Relaxed structures from a DFT study of these cases:
- Al on Zn's site with added H near the interface of amorphous Al2O3 on ZnO(11-20)
- Al on Zn's site near the interface of amorphous Al2O3 on ZnO(11-20)

They can include metastable forms and reference structures, such as a clean host or a free molecule. Learned potentials proposed many of the starting structures, and made any amorphous part.

A periodic cell (Al50HO139Zn64, charge +1), relaxed in HSE06:
254
Lattice="11.2082 0 0 0 10.4233 0 0 0 24.4161" pbc="T T T"
Zn 7.524 2.718 0.21
O 3.942 7.178 0.492
O 9.671 1.755 0.57
Zn 3.826 5.173 0.581
O 7.554 10.054 0.561
Zn 9.547 10.221 0.557
O 1.858 4.639 0.733
O 7.559 4.602 0.717
Zn 1.991 7.93 0.743
O 3.775 2.098 0.824
Zn 1.851 2.632 0.761
O 9.468 7.293 0.812
Zn 7.628 7.927 0.773
O 2.002 9.825 0.814
Zn 3.746 0.087 0.889
Zn 9.314 5.256 0.892
Zn 6.716 0.16 2.248
O 6.706 2.108 2.222
Zn 10.338 2.544 2.239
Zn 6.624 5.219 2.23
Zn 4.821 7.832 2.228
Zn 1.023 0.003 2.333
O 4.716 4.674 2.272
O 6.677 7.22 2.334
O 4.865 9.824 2.325
O 10.373 9.796 2.325
O 1.033 1.994 2.377
Zn 4.863 2.704 2.372
O 10.393 4.543 2.361
Zn 1.024 5.248 2.437
O 1.117 7.201 2.416
Zn 10.475 7.839 2.392
Zn 3.877 0.024 3.921
Zn 9.486 0.026 3.936
O 9.47 2.004 3.938
Zn 7.609 2.657 3.86
O 7.569 4.636 3.933
Zn 3.842 5.252 3.924
O 3.905 7.231 3.893
Zn 7.638 7.848 3.909
O 7.618 9.829 3.859
O 3.902 2.009 3.953
Zn 2.013 2.596 3.97
O 2.002 4.578 3.992
Zn 9.457 5.192 3.976
O 9.487 7.174 3.981
Zn 2.034 7.86 4.002
O 2.014 9.831 3.975
Zn 6.598 5.377 5.42
Zn 6.642 10.352 5.438
O 6.71 1.97 5.535
O 4.81 4.617 5.55
Zn 4.781 7.84 5.545
O 10.436 9.78 5.548
Zn 1.098 0.007 5.59
O 1.091 1.985 5.607
Zn 4.838 2.627 5.567
Zn 10.428 2.596 5.55
O 10.412 4.581 5.601
Zn 1.091 5.196 5.616
O 1.105 7.178 5.619
O 6.695 7.32 5.586
Zn 10.448 7.8 5.565
O 4.79 9.812 5.553
H 7.565 3.865 6.974
O 7.616 4.811 7.118
Zn 3.879 0.001 7.183
Zn 7.665 1.751 7.182
O 9.57 1.895 7.201
O 3.922 1.98 7.184
Zn 2.037 2.582 7.231
O 2.024 4.562 7.23
Zn 3.882 5.195 7.196
Zn 9.612 5.263 7.241
O 3.903 7.174 7.178
O 9.505 7.23 7.221
Zn 2.026 7.798 7.247
Zn 7.641 7.879 7.219
O 2.015 9.78 7.211
O 7.641 9.927 7.167
Zn 9.642 10.29 7.241
O 6.726 1.879 8.841
Zn 10.476 2.535 8.839
Zn 4.873 2.577 8.799
O 10.441 4.52 8.837
O 4.841 4.562 8.809
Zn 4.819 7.777 8.811
O 4.81 9.75 8.778
O 1.149 1.952 8.878
Zn 1.12 5.136 8.889
Zn 6.659 5.252 8.861
O 1.134 7.122 8.88
O 6.731 7.217 8.854
Zn 10.481 7.754 8.866
O 10.469 9.727 8.896
Zn 6.665 10.28 8.927
Zn 1.121 10.394 8.861
O 7.655 4.499 10.326
O 3.988 1.947 10.415
Zn 7.727 2.515 10.416
O 3.954 7.111 10.435
O 9.553 7.062 10.438
O 2.039 9.709 10.427
O 7.699 9.679 10.423
Zn 3.878 10.387 10.407
O 9.585 1.843 10.454
Zn 2.111 2.539 10.521
O 2.037 4.531 10.503
Zn 3.903 5.132 10.467
Zn 9.539 5.073 10.526
Zn 2.083 7.746 10.492
Zn 7.699 7.718 10.524
Zn 9.571 10.27 10.6
O 4.919 9.722 11.927
Zn 10.639 2.362 12.049
Zn 6.8 5.074 12.043
O 6.797 1.832 12.064
Zn 4.889 2.491 12.104
O 10.53 4.34 12.087
O 4.898 4.513 12.101
Zn 10.462 7.602 12.113
Zn 4.869 7.733 12.084
Zn 6.798 10.223 12.15
O 1.31 1.776 12.165
O 1.22 7.146 12.249
O 10.525 9.583 12.225
Zn 1.198 10.231 12.187
Zn 1.158 5.083 12.252
O 6.73 7.058 12.25
O 8.028 4.113 13.122
O 9.217 6.487 13.204
O 8.089 9.231 13.192
O 2.674 9.389 13.222
O 9.309 1.522 13.425
O 3.733 1.59 13.388
O 2.47 4.155 13.396
O 3.75 6.769 13.411
Al 7.771 2.441 13.453
Al 4.152 10.31 13.521
Al 3.997 5.016 13.617
Al 7.861 7.541 13.602
Al 2.288 7.743 13.599
Al 9.669 4.81 13.661
Al 2.188 2.382 13.797
Al 9.591 9.92 13.929
O 0.565 2.866 14.367
O 0.209 5.541 14.358
O 5.57 9.986 14.429
O 11.097 0.25 14.616
O 6.79 2 14.832
Al 10.392 1.935 14.858
O 4.919 4.207 14.861
O 9.929 8.315 14.85
O 9.514 3.693 15.086
O 1.359 8.114 15.1
Al 11.147 7.061 15.176
Al 1.277 4.337 15.304
O 7.512 7.305 15.34
Al 6.795 0.271 15.393
O 8.555 10.387 15.516
O 2.424 0.376 15.703
O 2.743 5.54 15.696
Al 0.991 9.854 15.719
O 2.518 2.978 15.764
Al 6.152 3.215 15.964
Al 3.779 4.146 16.262
O 6.862 4.849 16.26
O 4.971 7.705 16.326
Al 8.963 7.774 16.29
Al 6.294 6.514 16.439
O 10.136 1.814 16.615
O 10.294 6.636 16.65
Al 9.973 3.569 16.789
Al 3.162 1.502 16.857
O 4.644 2.684 16.94
O 0.363 4.36 16.878
Al 3.439 6.739 16.976
O 6.33 0.072 17.067
Al 9.451 0.178 17.088
O 11.093 9.732 17.209
O 7.27 2.742 17.36
O 4.546 5.372 17.464
Al 5.019 9.119 17.617
O 1.726 6.812 17.716
O 8.707 8.791 17.679
O 3.927 0.06 17.834
Al 7.425 4.567 17.916
Al 0.184 5.904 17.986
O 7.207 6.581 17.998
O 9.191 4.427 18.145
Al 7.025 1.255 18.227
O 2.151 1.606 18.429
O 3.865 7.895 18.397
O 8.674 0.731 18.619
O 2.773 4.159 18.864
Al 7.582 8.088 18.866
Al 11.101 9.038 18.859
Al 4.499 4.487 19.026
Al 1.322 3.054 19.105
O 10.693 7.315 19.12
Al 2.348 7.659 19.134
O 6.134 9.097 19.131
Al 2.829 0.143 19.18
O 6.256 4.173 19.228
O 1.629 9.252 19.297
O 10.865 2.392 19.364
O 0.386 4.753 19.406
Al 9.967 3.951 19.736
O 6.287 1.474 19.91
Al 9.683 1.268 20.077
O 10.386 9.956 20.192
O 8.643 2.78 20.304
Al 5.72 10.256 20.426
Al 6.969 3.131 20.5
O 2.178 6.65 20.476
O 8.15 7.731 20.488
Al 9.797 6.963 20.627
O 3.917 10.311 20.636
Al 2.322 4.815 20.658
O 4.186 4.734 20.769
O 1.768 3.051 20.872
O 9.466 5.238 20.886
O 6.872 4.372 21.793
O 11.026 7.622 21.758
O 6.636 9.651 21.814
Al 10.878 9.946 21.948
O 1.383 0.168 22.017
O 10.139 1.186 21.964
Al 5.283 5.079 22.082
O 5.455 6.838 22.128
Al 1.601 7.104 22.123
Al 7.095 7.781 22.09
Al 1.648 1.969 22.192
Al 3.139 10.116 22.309
O 1.837 5.287 22.355
Al 8.639 4.946 22.47
O 2.932 8.28 22.515
O 3.301 1.575 22.707
O 8.464 6.784 22.773
O 8.792 3.319 23.099
Al 10.123 2.281 23.355
Al 4.574 7.926 23.376
O 10.169 9.227 23.422
O 0.679 2.754 23.49
O 4.63 4.17 23.484
Al 10.224 7.366 23.523
O 4.514 9.813 23.548
O 6.12 1.573 23.628
Al 4.551 2.397 23.65
O 10.309 5.332 23.573
Al 6.357 10.161 23.574
Al 0.849 5.116 23.755
O 6.381 8.252 23.778
O 0.875 7.003 23.897

A periodic cell (Al50HO139Zn64, charge +1), relaxed in HSE06:
254
Lattice="11.2082 0 0 0 10.4233 0 0 0 24.4161" pbc="T T T"
Zn 7.51 2.703 0.143
O 3.938 7.171 0.487
O 9.664 1.754 0.558
Zn 3.819 5.17 0.574
O 7.543 10.055 0.568
Zn 9.541 10.219 0.555
Zn 1.856 2.629 0.742
O 1.854 4.636 0.729
Zn 1.985 7.927 0.74
O 3.771 2.093 0.808
O 9.462 7.282 0.812
Zn 7.63 7.938 0.774
O 1.991 9.822 0.806
Zn 3.734 0.082 0.889
O 7.592 4.499 0.855
Zn 9.317 5.248 0.89
O 6.637 2.038 2.224
Zn 10.383 2.54 2.206
Zn 4.802 7.826 2.228
Zn 6.695 0.096 2.278
O 4.704 4.672 2.273
Zn 6.592 5.259 2.259
O 6.671 7.234 2.33
O 4.839 9.809 2.325
O 10.365 9.798 2.321
Zn 1.025 10.406 2.34
O 1.043 1.979 2.356
Zn 4.825 2.705 2.367
O 10.399 4.535 2.369
Zn 1.029 5.25 2.442
O 1.114 7.201 2.413
Zn 10.47 7.839 2.394
Zn 7.784 2.797 3.486
O 3.864 1.982 3.927
O 9.467 1.993 3.911
O 7.582 4.637 3.947
Zn 3.839 5.273 3.93
O 3.897 7.237 3.891
Zn 7.621 7.8 3.948
O 7.608 9.803 3.886
Zn 9.477 10.421 3.946
Zn 1.977 2.593 3.964
O 2.004 4.573 3.995
Zn 9.485 5.22 3.997
O 9.492 7.188 3.985
Zn 2.024 7.859 4.013
O 2.003 9.829 3.985
Zn 3.882 10.409 3.952
Zn 10.429 2.592 5.55
Zn 4.644 2.701 5.527
O 4.796 4.631 5.55
Zn 6.715 10.23 5.535
O 1.089 1.975 5.605
O 10.423 4.566 5.592
Zn 1.086 5.197 5.63
Zn 6.681 5.22 5.58
O 1.098 7.178 5.619
O 6.698 7.203 5.591
Zn 4.81 7.787 5.555
Zn 10.437 7.814 5.6
O 4.813 9.77 5.559
O 10.406 9.797 5.572
Zn 1.072 10.416 5.606
O 6.481 1.83 5.944
H 6.008 1.56 6.747
O 9.563 1.932 7.199
O 3.912 1.955 7.194
Zn 2.022 2.57 7.247
O 2.027 4.55 7.231
O 7.649 4.588 7.168
Zn 3.88 5.205 7.225
Zn 9.541 5.192 7.245
O 3.903 7.175 7.192
O 9.524 7.162 7.217
Zn 7.65 7.762 7.239
O 7.648 9.742 7.179
O 2.011 9.768 7.207
Zn 3.874 10.378 7.187
Zn 9.515 10.365 7.246
Zn 7.789 2.663 7.311
Zn 2.025 7.787 7.253
O 6.741 1.917 8.807
Zn 4.866 2.578 8.829
O 10.451 4.501 8.844
O 4.835 4.551 8.816
Zn 6.701 5.179 8.804
Zn 4.851 7.785 8.819
Zn 10.468 7.757 8.844
O 4.853 9.762 8.771
Zn 6.737 10.341 8.835
O 1.158 1.932 8.887
Zn 10.496 2.522 8.854
Zn 1.111 5.136 8.89
O 1.127 7.121 8.88
O 6.722 7.149 8.871
O 10.446 9.734 8.861
Zn 1.099 10.373 8.855
O 7.659 4.48 10.338
O 3.986 1.933 10.428
Zn 7.719 2.5 10.429
O 3.954 7.119 10.434
O 9.551 7.064 10.43
O 2.046 9.707 10.415
O 7.691 9.682 10.392
Zn 3.897 10.371 10.392
O 9.582 1.83 10.454
Zn 2.116 2.537 10.525
O 2.042 4.529 10.502
Zn 3.909 5.141 10.465
Zn 9.535 5.071 10.515
Zn 2.084 7.743 10.487
Zn 7.689 7.716 10.501
Zn 9.567 10.254 10.579
O 4.92 9.721 11.933
Zn 10.632 2.358 12.043
Zn 6.799 5.074 12.031
O 6.792 1.825 12.071
Zn 4.887 2.49 12.111
O 10.525 4.336 12.085
O 4.894 4.511 12.103
Zn 10.459 7.601 12.098
Zn 4.871 7.732 12.084
Zn 6.803 10.217 12.109
O 1.305 1.775 12.165
Zn 1.154 5.08 12.245
O 1.217 7.144 12.244
O 6.73 7.058 12.248
O 10.523 9.583 12.216
Zn 1.198 10.228 12.17
O 8.017 4.114 13.131
O 9.219 6.49 13.204
O 8.079 9.238 13.188
O 2.667 9.391 13.219
O 9.304 1.521 13.426
O 3.729 1.589 13.393
O 2.465 4.155 13.401
O 3.748 6.769 13.411
Al 7.765 2.44 13.455
Al 4.149 10.307 13.521
Al 3.995 5.015 13.616
Al 7.859 7.544 13.594
Al 2.285 7.743 13.591
Al 9.662 4.809 13.653
Al 2.182 2.379 13.79
Al 9.588 9.925 13.916
O 0.565 2.863 14.37
O 0.208 5.537 14.353
O 5.545 9.976 14.455
O 11.093 0.251 14.612
O 6.786 1.995 14.835
O 9.931 8.321 14.841
Al 10.39 1.935 14.853
O 4.916 4.202 14.861
O 9.513 3.693 15.08
O 1.356 8.111 15.094
Al 11.142 7.06 15.159
Al 1.279 4.337 15.296
O 7.515 7.311 15.337
Al 6.79 0.263 15.388
O 8.551 10.38 15.515
O 2.419 0.371 15.708
O 2.743 5.54 15.695
Al 0.987 9.851 15.709
O 2.516 2.977 15.77
Al 6.149 3.216 15.961
Al 3.776 4.146 16.261
O 6.861 4.85 16.256
O 4.974 7.702 16.326
Al 8.968 7.787 16.28
Al 6.301 6.517 16.432
O 10.131 1.816 16.611
O 10.294 6.641 16.642
Al 9.971 3.572 16.78
Al 3.159 1.504 16.852
O 4.643 2.688 16.948
O 0.363 4.36 16.874
Al 3.441 6.739 16.971
O 6.334 0.067 17.068
Al 9.449 0.181 17.081
O 11.089 9.735 17.203
O 7.267 2.745 17.36
O 4.542 5.371 17.465
Al 5.021 9.121 17.609
O 1.728 6.811 17.712
O 8.708 8.788 17.682
O 3.933 0.065 17.833
Al 7.422 4.57 17.912
Al 0.186 5.904 17.972
O 7.203 6.577 18
O 9.189 4.428 18.139
Al 7.023 1.254 18.221
O 2.148 1.602 18.427
O 3.861 7.902 18.391
O 8.672 0.733 18.616
Al 11.099 9.042 18.85
O 2.767 4.156 18.86
Al 7.58 8.084 18.863
Al 4.495 4.478 19.018
Al 1.32 3.051 19.094
O 10.698 7.318 19.111
Al 2.345 7.66 19.127
O 6.133 9.091 19.131
Al 2.829 0.139 19.172
O 6.253 4.174 19.226
O 1.626 9.253 19.294
O 10.863 2.392 19.358
O 0.387 4.756 19.401
Al 9.968 3.951 19.723
O 6.287 1.471 19.909
Al 9.679 1.268 20.068
O 10.383 9.955 20.188
O 8.644 2.784 20.304
Al 5.718 10.252 20.421
Al 6.966 3.128 20.49
O 2.175 6.652 20.472
O 8.151 7.728 20.489
Al 2.311 4.815 20.645
Al 9.803 6.968 20.609
O 3.915 10.308 20.634
O 4.179 4.729 20.762
O 1.76 3.05 20.865
O 9.469 5.244 20.871
O 6.87 4.369 21.79
O 11.019 7.619 21.756
O 6.63 9.645 21.813
Al 10.87 9.943 21.944
O 1.376 0.164 22.017
O 10.131 1.185 21.961
Al 5.277 5.077 22.069
O 5.45 6.835 22.125
Al 1.598 7.102 22.117
Al 7.091 7.777 22.086
Al 1.642 1.966 22.181
O 1.832 5.285 22.348
Al 3.134 10.113 22.303
Al 8.643 4.949 22.441
O 2.928 8.278 22.513
O 3.295 1.574 22.696
O 8.447 6.769 22.781
O 8.791 3.331 23.095
Al 10.121 2.284 23.346
Al 4.569 7.923 23.373
O 10.154 9.222 23.417
O 0.675 2.752 23.482
O 4.637 4.168 23.481
Al 10.218 7.361 23.521
O 4.51 9.812 23.548
O 6.118 1.57 23.607
Al 4.546 2.394 23.635
O 10.306 5.329 23.571
Al 6.35 10.152 23.572
Al 0.847 5.117 23.75
O 6.378 8.248 23.778
O 0.871 7.002 23.892

A periodic cell (Al50HO139Zn64, net moment 1 μB), relaxed in HSE06:
254
Lattice="11.2082 0 0 0 10.4233 0 0 0 24.4161" pbc="T T T"
Zn 7.52 2.709 0.239
O 3.94 7.168 0.493
O 9.676 1.742 0.572
Zn 3.832 5.163 0.591
O 7.552 10.046 0.569
Zn 9.547 10.209 0.573
O 1.859 4.635 0.733
O 7.55 4.609 0.707
O 3.777 2.088 0.825
Zn 1.856 2.629 0.771
O 9.467 7.29 0.814
Zn 1.989 7.92 0.758
Zn 7.624 7.926 0.792
O 1.998 9.818 0.81
Zn 3.741 0.078 0.906
Zn 9.307 5.253 0.905
O 6.712 2.086 2.183
Zn 10.349 2.529 2.246
Zn 4.825 7.821 2.242
Zn 6.723 0.131 2.282
O 4.721 4.654 2.268
Zn 6.633 5.207 2.253
O 6.678 7.21 2.337
O 4.864 9.811 2.325
O 10.378 9.781 2.329
Zn 1.03 10.412 2.348
O 1.043 1.981 2.378
Zn 4.87 2.685 2.385
O 10.397 4.532 2.353
O 1.118 7.19 2.418
Zn 10.47 7.824 2.41
Zn 1.025 5.236 2.45
Zn 7.615 2.625 3.839
O 9.478 1.97 3.918
O 7.58 4.601 3.918
Zn 3.855 5.243 3.926
O 3.905 7.221 3.891
O 7.61 9.792 3.881
O 3.909 1.983 3.956
Zn 2.023 2.578 3.983
O 2.01 4.561 3.99
Zn 9.457 5.173 3.987
O 9.489 7.158 3.986
Zn 2.038 7.848 4.014
Zn 7.619 7.807 3.953
O 2.023 9.82 3.983
Zn 3.902 10.415 3.956
Zn 9.475 10.413 3.952
O 6.727 1.936 5.484
Zn 10.415 2.567 5.548
O 4.798 4.599 5.531
Zn 6.687 5.199 5.548
Zn 4.832 7.79 5.546
Zn 6.711 10.382 5.535
O 1.081 1.958 5.6
Zn 4.849 2.588 5.58
O 10.43 4.549 5.582
Zn 1.087 5.181 5.618
O 1.101 7.163 5.615
O 6.702 7.177 5.585
Zn 10.434 7.788 5.593
O 4.836 9.767 5.556
O 10.417 9.771 5.574
Zn 1.079 10.402 5.601
Zn 7.636 2.55 7.143
O 7.663 4.559 7.149
O 3.877 1.913 7.178
O 9.508 1.929 7.189
Zn 2.023 2.562 7.222
H 5.784 3.391 7.17
O 2.029 4.544 7.229
Zn 3.893 5.177 7.194
Zn 9.536 5.158 7.228
O 9.52 7.139 7.215
O 3.91 7.156 7.18
Zn 2.034 7.769 7.241
Zn 7.648 7.763 7.21
O 2.02 9.747 7.204
O 7.644 9.74 7.152
Zn 3.895 10.36 7.176
Zn 9.508 10.367 7.228
O 6.763 1.878 8.81
Zn 10.459 2.512 8.814
Zn 4.89 2.552 8.765
O 10.454 4.494 8.841
O 4.821 4.561 8.836
Zn 6.71 5.152 8.768
Zn 10.467 7.747 8.825
Zn 4.854 7.755 8.805
O 4.852 9.73 8.774
O 10.446 9.725 8.85
Zn 6.733 10.324 8.8
Zn 1.099 10.371 8.832
O 1.134 1.93 8.869
Zn 1.112 5.127 8.878
O 1.129 7.114 8.878
O 6.728 7.129 8.856
O 7.657 4.48 10.334
O 3.991 1.936 10.39
Zn 7.726 2.497 10.392
O 3.95 7.12 10.438
O 9.556 7.06 10.427
O 2.043 9.713 10.409
O 7.692 9.665 10.376
Zn 3.901 10.37 10.373
O 9.587 1.823 10.451
Zn 2.113 2.53 10.486
O 2.032 4.524 10.505
Zn 3.897 5.14 10.467
Zn 9.535 5.066 10.498
Zn 2.082 7.748 10.473
Zn 7.69 7.701 10.475
Zn 9.566 10.25 10.556
O 4.921 9.727 11.932
Zn 10.63 2.36 12.026
Zn 6.796 5.071 12.016
O 1.306 1.781 12.149
O 6.792 1.826 12.055
Zn 4.884 2.486 12.073
O 10.517 4.337 12.085
O 4.889 4.509 12.106
Zn 10.457 7.603 12.089
Zn 4.871 7.734 12.077
Zn 6.811 10.218 12.074
Zn 1.148 5.082 12.237
O 1.215 7.148 12.243
O 6.728 7.057 12.245
O 10.516 9.586 12.214
Zn 1.195 10.231 12.155
O 8.007 4.117 13.136
O 9.218 6.494 13.207
O 8.066 9.245 13.193
O 2.663 9.399 13.217
O 9.299 1.523 13.425
O 3.726 1.596 13.378
Al 7.757 2.438 13.442
O 2.46 4.163 13.405
O 3.746 6.772 13.413
Al 4.148 10.314 13.512
Al 9.655 4.809 13.649
Al 3.995 5.017 13.615
Al 7.854 7.547 13.588
Al 2.284 7.748 13.587
Al 2.176 2.386 13.76
Al 9.582 9.93 13.91
O 0.567 2.861 14.365
O 0.207 5.536 14.351
O 5.523 9.977 14.472
O 11.086 0.253 14.615
O 6.783 1.993 14.829
O 9.93 8.326 14.838
Al 10.387 1.939 14.85
O 4.912 4.205 14.865
O 9.514 3.696 15.08
O 1.351 8.111 15.091
Al 11.137 7.059 15.154
Al 1.278 4.336 15.294
O 7.514 7.311 15.335
Al 6.782 0.262 15.388
O 8.544 10.378 15.519
O 2.409 0.366 15.725
O 2.741 5.541 15.701
Al 0.978 9.849 15.711
O 2.509 2.979 15.78
Al 6.145 3.212 15.958
Al 3.773 4.143 16.264
O 6.856 4.847 16.259
O 4.973 7.696 16.334
Al 8.966 7.796 16.276
Al 6.304 6.517 16.433
O 10.128 1.817 16.61
O 10.291 6.648 16.64
Al 9.969 3.574 16.781
Al 3.151 1.503 16.859
O 4.641 2.681 16.942
O 0.356 4.367 16.869
Al 3.437 6.734 16.978
O 6.33 0.067 17.072
Al 9.445 0.184 17.084
O 11.08 9.73 17.207
O 7.263 2.74 17.357
O 4.534 5.363 17.475
Al 5.016 9.12 17.615
O 1.721 6.808 17.719
O 8.698 8.785 17.683
O 3.929 0.063 17.842
Al 7.415 4.562 17.916
Al 0.176 5.904 17.977
O 7.195 6.57 18.004
O 9.183 4.424 18.142
Al 7.02 1.253 18.227
O 2.146 1.603 18.44
O 3.855 7.899 18.395
O 8.671 0.731 18.618
O 2.767 4.154 18.88
Al 7.575 8.078 18.866
Al 11.09 9.033 18.857
Al 4.494 4.479 19.032
Al 1.317 3.051 19.114
O 10.684 7.309 19.121
Al 2.341 7.655 19.135
O 6.129 9.089 19.134
Al 2.825 0.136 19.182
O 6.251 4.163 19.231
O 1.62 9.248 19.296
O 10.861 2.388 19.367
O 0.376 4.749 19.397
Al 9.96 3.947 19.733
O 6.284 1.467 19.913
Al 9.679 1.263 20.079
O 10.38 9.951 20.193
O 8.638 2.775 20.302
Al 5.716 10.248 20.429
Al 6.965 3.125 20.507
O 2.175 6.645 20.479
O 8.145 7.724 20.488
Al 9.791 6.956 20.633
O 3.913 10.304 20.64
Al 2.324 4.81 20.667
O 4.186 4.73 20.775
O 1.759 3.049 20.881
O 9.463 5.229 20.89
O 6.872 4.367 21.796
O 11.025 7.619 21.759
O 6.633 9.643 21.816
O 1.38 0.162 22.019
O 10.137 1.182 21.963
Al 10.874 9.941 21.95
Al 5.283 5.072 22.09
O 5.453 6.831 22.132
Al 1.599 7.1 22.128
Al 7.093 7.776 22.096
Al 1.644 1.964 22.2
Al 3.137 10.11 22.317
O 1.832 5.283 22.358
Al 8.643 4.939 22.483
O 2.931 8.274 22.515
O 3.298 1.569 22.706
O 8.468 6.781 22.768
O 8.788 3.308 23.104
Al 10.12 2.273 23.361
Al 4.574 7.92 23.384
O 10.164 9.223 23.422
O 0.676 2.747 23.494
O 4.626 4.16 23.484
Al 10.221 7.363 23.53
O 6.12 1.565 23.615
O 10.306 5.326 23.576
O 4.513 9.805 23.553
Al 6.356 10.155 23.582
Al 4.553 2.386 23.653
Al 0.846 5.112 23.762
O 6.383 8.245 23.781
O 0.873 7.001 23.898
